DFT results

compound; space group; system; method; remark; result
α-quartz SiO2; P3221; Zr on Si's site next to interstitial Na, charge 0, spin 1/2, about C1 symmetry, nucleus: Na with 6 O at 2.14 to 2.47 Å, part of the defect, 3.16 Å from the atom with the most spin; r2SCAN on HSE06 geometries; "this charge is never the stable one; the sign means little, as η is near 1"; ²³Na nuclear quadrupole coupling constant 5.30 MHz
ZnO (zinc oxide); -; Na–S complex (Na_Zn–S_O), charge 0, spin 1/2, about C3v symmetry, nucleus: Na with 4 O at 2.13 to 2.54 Å and 1 S at 2.60 Å, part of the defect, 2.6 Å from the atom with the most spin; DFT-HSE06; this charge is never the stable one; "²³Na nuclear quadrupole coupling constant 7.69 MHz; η_EFG 0.00; atomic spin population (Voronoi partitioning) 0.028 electrons; Ns↑ − Ns↓ in the atom's PAW sphere -0.001 electrons; PAW-sphere p spin population of the atom 0.003 electrons"